gallia (C2/m), beta gallium oxide type, a longest, b shortest, beta = 104 deg, shear loading on (100) parallel to [010], all other strains free to relax; r2SCAN meta-GGA (remark: this method missed its lab check; the functionals may not fail in the same way; in r2SCAN an instability sets in before the peak; the crystal gives way abruptly); theoretical shear strength at the first true-stress peak 14.5 GPa
polar Pca2₁ phase of Hf₀.₅Zr₀.₅O₂ with 12.5 cat.% Sc and compensating vacancies on 3.12% of O sites, ε_biax = +2%, (001) film, one Hf₁₄Zr₁₄Sc₄O₆₂ SQS, monodomain, axes: 1 long, 3 along P (P = 0 in fluorite); r2SCAN meta-GGA (remark: not checked against measurements; the polar phase is strongly distorted); elastic stiffness C44 69 GPa; elastic stiffness C55 33 GPa; elastic stiffness C66 72 GPa